Calculated properties

CCSD(T)//PBE0-D3(BJ) run on the gas-phase reaction Sn(iPr)(NMe2)3 + NH3 → Sn(NH2)(NMe2)3 + C3H8 (remark: not checked against measurements; the barrier from the reactants' complex may be much higher) finished: one-step activation enthalpy at 298 K relative to the separated reactants = 172.3 kJ/mol
ωB97M-V//ωB97X-D3(BJ) run on gas-phase reaction Si(CH3)2(N(CH3)2)2 + Si(OH)2(OSiH3)2 → Si(CH3)2(N(CH3)2)(OSi(OH)(OSiH3)2) + HN(CH3)2, second reactant: a molecular model of a geminal silanol; surface modeled: silica (remark: not checked against measurements; part of the path wasn't followed, so the barrier may be higher) finished: singlet TS enthalpy relative to isolated reactants (T = 298 K) = 17.8 kJ/mol
PBE0-D3(BJ)//ωB97X-D3(BJ) run on reaction of Ga(C2H5)3 with SiH4 to form Ga(C2H5)2(SiH3) and C2H6 in the gas phase (remark: not checked against measurements) finished: singlet TS enthalpy relative to isolated reactants (T = 298 K) = 108.4 kJ/mol
PBE0-D3(BJ) run on the gas-phase reaction SiMe3(NC4H8) + NH3 → SiMe2(NH2)(NC4H8) + CH4, NC4H8: pyrrolidino (remark: not checked against measurements; the barrier from the reactants' complex may be much higher) finished: one-step activation enthalpy at 298 K relative to the separated reactants = 196.3 kJ/mol, single-step activation entropy from isolated reactants at T = 298 K, p = 1 bar = -160 J/(mol K)